rev-vdW-DF2 run on perovskite-type RbNbO3 (Amm2), +1.2% uniaxial strain along [001] finished: strain energy = 0.661 meV per atom, applied uniaxial stress (σ > 0 for tension) = 1.237 GPa